DFT results

When Cr₂CdC (R3m) is calculated with GGA-PBEsol, the bulk modulus B0 is 170 GPa.
We ran r²SCAN on TaRuCu₄ (F-43m) and found that its bulk modulus B0 is 222 GPa.
We ran PET-OMat-S (machine-learned potential) on Sc₂MnAuC (P4/mmm) (remark: not the ground state) and found that its bulk modulus B0 is 118 GPa.
When SrPb₂Te₃ (P-3m1) is calculated with rVV10+SOC, the bulk modulus B0 is 37 GPa.
When TiPd₂Ag₄ (C2/m) is calculated with EAM (force field) (remark: doubtful: it relaxed to a cell whose proportions differ from the given one's by over 8%), the bulk modulus B0 is 126 GPa.
When TlH₃Cu₂S₂O₁₀ (C2/m) is calculated with SevenNet-0 (machine-learned potential), the bulk modulus B0 is 25 GPa.
When SnMoS₂Se₂ (Pm) is calculated with rVV10, the bulk modulus B0 is 35 GPa.
When MoRuCo (Amm2) is calculated with MACE-MPA-0 (machine-learned potential), the bulk modulus B0 is 273 GPa.
We ran HSE on ZnRhSi₂ (P4/nmm) and found that its bulk modulus B0 is 141 GPa.
When MgNiGa (I4mm) is calculated with r²SCAN, the bulk modulus B0 is 90 GPa.
We ran r²SCAN on ScPb (Pnma) and found that its bulk modulus B0 is 67 GPa.
When MoCoB₂ (Pnma) is calculated with SevenNet-l3i5 (machine-learned potential), the bulk modulus B0 is 303 GPa.